Calculated properties

Task: estimate the r2SCAN+rVV10 result for C10H12N2 (Cc).
Answer: first-neighbor distance r(H–N) 1.03 angstrom, first-neighbor distance r(C–H) 1.08 angstrom, first-neighbor distance r(C–N) 1.30 angstrom and nearest-neighbour spacing d(C–C) 1.39 angstrom

Task: estimate the r2SCAN+rVV10 result for C10H9BrN4S (P-1).
Answer: first-neighbor distance r(H–N) 1.03 angstrom, first-neighbor distance r(C–H) 1.08 angstrom, first-neighbor distance r(C–N) 1.28 angstrom, nearest-neighbour spacing d(N–N) 1.36 angstrom, nearest-neighbour spacing d(C–C) 1.38 angstrom and first-neighbor distance r(C–S) 1.68 angstrom

Q: What does r²SCAN give for Zn4Au3Pd2 (C2/m)?
A: The first-neighbor distance r(Au–Zn) is 2.64 angstrom and the first-neighbor distance r(Pd–Zn) is 2.66 angstrom.

Q: What does r²SCAN give for Ga3NbTi2 (Cmmm)?
A: The nearest-neighbour spacing d(Ga–Ga) is 2.76 angstrom, the first-neighbor distance r(Ti–Ga) is 2.79 angstrom, the first-neighbor distance r(Nb–Ga) is 2.81 angstrom and the first-neighbor distance r(Ti–Nb) is 2.81 angstrom.

Task: estimate the r²SCAN result for GaAu2Sr (Pnma).
Answer: first-neighbor distance r(Au–Ga) 2.61 angstrom and first-neighbor distance r(Sr–Au) 3.19 angstrom

Task: estimate the r²SCAN result for Ag2Ca5Ge (I4/mcm).
Answer: nearest-neighbour spacing d(Ag–Ag) 2.69 angstrom, first-neighbor distance r(Ca–Ag) 3.11 angstrom and first-neighbor distance r(Ca–Ge) 3.26 angstrom

Task: estimate the r2SCAN+rVV10 result for Bi3In3Ba (R-3).
Answer: first-neighbor distance r(In–Bi) 2.98 angstrom and first-neighbor distance r(Ba–Bi) 3.58 angstrom

Q: What does r²SCAN give for Cs2RbSmF6 (P21/c)?
A: The first-neighbor distance r(Sm–F) is 2.24 angstrom, the first-neighbor distance r(Rb–F) is 2.74 angstrom and the first-neighbor distance r(Cs–F) is 2.99 angstrom.